With rev-vdW-DF2, we obtain for the band of the antisymmetric N-C stretch of CH3 bonded to N (3 modes per cell) at the reacting site after the step B-O-H* + Hf(NMe2)4 → B-O-Hf(NMe2)3* + HNMe2 (earlier: BCl3 binds at O-H and loses Cl as HCl, then H2O replaces the grafted group's Cl with OH, releasing HCl (twice)) on α-cristobalite SiO2(101) with 4.9 single silanols per nm² (1.6 nm² cell) (remark: such values missed their lab check in r2SCAN+rVV10; the product may have lower forms) an intensity-weighted average harmonic wavenumber of 1138 cm^-1.